## polar Pca2_1 Hf₀.₅Zr₀.₅O₂(001) slab between the (110) faces of two tungsten electrodes shorted together, 8 cation planes thick, ordered alloy, bcc W strained to fit the film, abrupt single-domain model, polarization counted from cubic fluorite, with Ti in place of all the outermost cations at its top interface, polarized away from the top interface
RPBE on r2SCAN+rVV10 geometries results
remark: not checked against measurements
electric field in the film perpendicular to the interfaces (positive in the polarisation direction): 1.3 MV/cm

## ferroelectric o-phase (Pca21) Hf₀.₅Zr₀.₅O₂ (001) layer between two grounded O-terminated RuO₂ (100) contacts, 8 cation planes thick, ordered alloy, rutile RuO2 strained to fit the film, abrupt single-domain model, polarization counted from cubic fluorite, with 1/2 O added and 1/2 H added for each outermost cation at its top interface, polarized toward the top interface
PBEsol on r2SCAN+rVV10 geometries results
remark: not checked against measurements; sensitive to spin
electric field in the film perpendicular to the interfaces (positive in the polarisation direction): 0.8 MV/cm

## wurtzite ZnO(0001) capacitor with shorted WSi₂(110) electrodes, 8 cation planes, tetragonal WSi₂ under the strain needed to match the film, sharp single-domain model
LDA on r2SCAN+rVV10 geometries results
remark: not checked against measurements; the electrode is strained by up to 5.8%; carriers spilled into the film in r2SCAN+rVV10, so barriers and fields reflect a pinned band edge, not the interface
electric field in the film perpendicular to the interfaces (positive in the polarisation direction): 5.0 MV/cm

## W(110)/w-Ga₀.₆₇Sc₀.₃₃N(0001)/W(110) capacitor in short circuit, N = 8 cation planes, ordered supercell with zigzag chains of the less abundant cation, bcc W adapted to the film's in-plane lattice, single domain
RPBE on r2SCAN+rVV10 geometries results
remark: not checked against measurements; an interface reacted
electric field in the film perpendicular to the interfaces (positive in the polarisation direction): 3.5 MV/cm